Crystal	Symmetry	Case	Functional	Remark	Result
LaPt	Cmcm	(101) top surface, current along [10-1], single crystal with fully diffuse surfaces	r2SCAN + a Boltzmann size-effect model	not checked against measurements; its bulk resistivity comes from a calculation that missed its lab check	electrical resistivity at T = 295 K for a square cross-section interconnect line with 5 nm width 35.6 μΩ-cm; electrical resistivity at T = 295 K for a square cross-section interconnect line with 10 nm width 25.8 μΩ-cm; electrical resistivity at T = 295 K for a square cross-section interconnect line with 20 nm width 20.9 μΩ-cm
YCo2B2	I4/mmm	(101) single crystal, transport along [010], fully diffuse surface scattering (p = 0)	r2SCAN + a Boltzmann size-effect model	not checked against measurements; its bulk resistivity comes from a calculation that missed its lab check	electrical resistivity at T = 295 K for a square cross-section interconnect line with 5 nm width 54.5 μΩ-cm; electrical resistivity at T = 295 K for a square cross-section interconnect line with 10 nm width 34.0 μΩ-cm; electrical resistivity at T = 295 K for a square cross-section interconnect line with 20 nm width 23.7 μΩ-cm
osmium monosilicide	Pm-3m	(001)-oriented single crystal, current in the (001) plane at 90° to [100], completely diffuse boundary scattering at the surfaces	r2SCAN + a Boltzmann size-effect model	not checked against measurements; its bulk resistivity comes from a calculation that missed its lab check	electrical resistivity at T = 295 K for a square cross-section interconnect line with 5 nm width 24.4 μΩ-cm; electrical resistivity at T = 295 K for a square cross-section interconnect line with 10 nm width 14.6 μΩ-cm; electrical resistivity at T = 295 K for a square cross-section interconnect line with 20 nm width 9.55 μΩ-cm
Ca2MgPt2	Immm	(110)-oriented single crystal, current in the (110) plane at 90° to [1-11], completely diffuse boundary scattering at the surfaces	r2SCAN + a Boltzmann size-effect model	not checked against measurements; its bulk resistivity comes from a calculation that missed its lab check	electrical resistivity at T = 295 K for a square cross-section interconnect line with 5 nm width 47.2 μΩ-cm; electrical resistivity at T = 295 K for a square cross-section interconnect line with 10 nm width 28.6 μΩ-cm; electrical resistivity at T = 295 K for a square cross-section interconnect line with 20 nm width 19.1 μΩ-cm
ε-Au3In	-	top surface (100), transport along [001], monocrystalline, completely diffuse boundary scattering, cell chosen with a < b	r2SCAN + a Boltzmann size-effect model	not checked against measurements; its bulk resistivity comes from a calculation that missed its lab check	electrical resistivity at T = 295 K for a square cross-section interconnect line with 5 nm width 31.9 μΩ-cm; electrical resistivity at T = 295 K for a square cross-section interconnect line with 10 nm width 22.8 μΩ-cm; electrical resistivity at T = 295 K for a square cross-section interconnect line with 20 nm width 17.7 μΩ-cm
C40 niobium disilicide	P6_222	(10-11) single crystal, transport along [-12-10], fully diffuse surface scattering (p = 0)	r2SCAN + a Boltzmann size-effect model	not checked against measurements; its bulk resistivity comes from a calculation that missed its lab check	electrical resistivity at T = 295 K for a square cross-section interconnect line with 5 nm width 71.2 μΩ-cm; electrical resistivity at T = 295 K for a square cross-section interconnect line with 10 nm width 55.8 μΩ-cm; electrical resistivity at T = 295 K for a square cross-section interconnect line with 20 nm width 47.8 μΩ-cm
Mo2CoB2	Immm	(100)-oriented single crystal, current in the (100) plane at 90° to [010], completely diffuse boundary scattering at the surfaces	r2SCAN + a Boltzmann size-effect model	not checked against measurements; its bulk resistivity comes from a calculation that missed its lab check	electrical resistivity at T = 295 K for a square cross-section interconnect line with 5 nm width 57.5 μΩ-cm; electrical resistivity at T = 295 K for a square cross-section interconnect line with 10 nm width 41.4 μΩ-cm; electrical resistivity at T = 295 K for a square cross-section interconnect line with 20 nm width 33.8 μΩ-cm
YNi2Ge2	I4/mmm	Fuchs–Sondheimer p = 0, no grain-boundary scattering, averaged over orientations	RPBE + a Boltzmann size-effect model	not checked against measurements; its bulk resistivity comes from a calculation that missed its lab check	electrical resistivity at T = 295 K for a square cross-section interconnect line with 5 nm width 52.0 μΩ-cm; electrical resistivity at T = 295 K for a square cross-section interconnect line with 10 nm width 39.3 μΩ-cm; electrical resistivity at T = 295 K for a square cross-section interconnect line with 20 nm width 33.0 μΩ-cm; electrical resistivity at T = 295 K for a square cross-section interconnect line with 50 nm width 29.3 μΩ-cm